Calculated properties

1. (20-1) Y2PdSi2 surface (space group No. 12), Y termination above Si, Y and Si: r2SCAN meta-GGA outward shift δz of outer Y atoms with respect to mid-slab -0.19 Å